Simulation summary

When Na2CeP2 [P-3m1] (temperature: 600, doping: 21) is calculated with r²SCAN, the two-signed Seebeck coefficient S (T = 600 K) is -737 uV/K.